First-principles data

DFT (r2SCAN) run on interstitial O in amorphous InGaZnO4 (cooled at 3 K/ps), at a site where it rests at charge 0 as a peroxide ion, with O bonded to Zn at 2.05 Å, In at 2.24 Å, In at 2.26 Å, and O bonded to In at 2.13 Å, In at 2.17 Å, Fermi level at the conduction band minimum, against ½O2 (remark: a learned potential made the glass; not checked against measurements, and a related check on crystals missed; one site in one model; includes a lasting rearrangement of the glass) finished: ΔEf (charge -2) = -0.73 eV
ωB97M-V//r²SCAN+rVV10 run on SiH3 on hydroxylated α-quartz SiO2(0001) with 9.7 geminal (Q2) silanols per nm², molecular adsorbate, areal density 0.70 nm⁻² (remark: the same calculation in r2SCAN+rVV10 missed its lab check) finished: adsorption energy (negative if bound) = -0.21 eV
DFT (r2SCAN) run on monoclinic HfO2, oxygen divacancy (V_O–V_O), lowest formation energy configuration for each q (remark: not checked against measurements) finished: minimum principal component of the elastic dipole tensor for q = 0 (positive = expansive) = -4.9 eV, intermediate principal elastic dipole component, charge 0 (sign convention: positive = expansive) = -1.7 eV, elastic dipole tensor, max. principal value (q = 0, > 0 for expansion) = -1.1 eV